DFT results

We ran r2SCAN+rVV10 on Sb4PTe7 [P-3m1] and found that its theoretical bandgap energy is 0.00 eV.
When Cs₂SiSe₂S [#12] is calculated with HSE06, the theoretical bandgap energy is 3.61 eV.
When C7H15NO4 [P21] is calculated with HSE06, the theoretical bandgap energy is 7.22 eV.
When HgV₂O₆ [#61] is calculated with HSE06, the theoretical bandgap energy is 3.39 eV.
When AgRhPuO₆ [#15] is calculated with HSE06, the theoretical bandgap energy is 0.41 eV.
When C₁₃H₁₇FO₃S [#4] is calculated with HSE06, the theoretical bandgap energy is 5.08 eV.
When NaLiAc2Te4 [P2/m] is calculated with HSE06, the theoretical bandgap energy is 2.04 eV.
We ran HSE06 on Rb₃La₂YO₆ [#12] and found that its theoretical bandgap energy is 4.84 eV.
When YPd₄Au₃ [#51] is calculated with HSE06, the theoretical bandgap energy is 0.00 eV.
We ran HSE06 on SrRhPF [#129] and found that its theoretical bandgap energy is 0.00 eV.
When Sc2ZrSe4 [C2/m] is calculated with HSE06, the theoretical bandgap energy is 0.00 eV.
When CaGa₂SiN₄ [#121] is calculated with HSE06, the theoretical bandgap energy is 3.11 eV.
When Ta3Sb(PO4)6 [R3] is calculated with HSE06, the theoretical bandgap energy is 3.58 eV.
When AgFeSi2O6 [C2/c] is calculated with r2SCAN+U, the theoretical bandgap energy is 2.06 eV.
We ran GW (G0W0 from r2SCAN) on cubic CaSiO₃ perovskite and found that its theoretical bandgap energy is 7.12 eV.
Measurements on BeO (P63mc) find a band gap of 10.63 eV (wurtzite, 77 K, direct). We ran HSE06 on wurtzite BeO and found that its theoretical bandgap energy is 9.58 eV.